Q: What does HSE06 on r2SCAN geometries give for a Ga atom (bonded to 4 O; 3.00 Å from the defect) at an O vacancy holding one H (charge +1; as H on metal; the missing O was bonded to 2 Ga and 1 Zn; nearest metals Ga at 1.9 Å, Zn at 2.4 Å, Ga at 2.9 Å, Ga at 3.0 Å and In at 3.5 Å) in amorphous InGaZnO4 (remark: such values missed their lab check; a learned potential made the glass)?
A: The ⁷¹Ga quadrupolar coupling constant C_Q is 13.7 MHz.